We ran r2SCAN+rVV10 with HSE06 band edges on the Mg₃Sb₂ (0001)/Sb₂Se₃ (100) interface and found that its valence offset (film less substrate) is 0.84 eV and its conduction offset (film less substrate) is 0.02 eV.
When 6H SiC(10-10) on I4/mmm Ba2ZnN2(001) is calculated with r2SCAN+rVV10 with HSE06 band edges, the valence offset (film less substrate) is -0.67 eV and the conduction offset (film less substrate) is 1.06 eV.
We ran r2SCAN+rVV10 with HSE06 band edges on C2/m Al2O3(100) on Pnma PrScO3(101) (remark: 4f levels left out) and found that its valence offset (film less substrate) is -0.55 eV and its conduction offset (film less substrate) is 0.02 eV.
When the AgInS₂ (110)/AlInP₂ (100) [zincblende (110)] interface is calculated with r2SCAN+rVV10 with HSE06 band edges (remark: not checked against measurements), the valence offset (film less substrate) is -0.41 eV and the conduction offset (film less substrate) is -1.14 eV.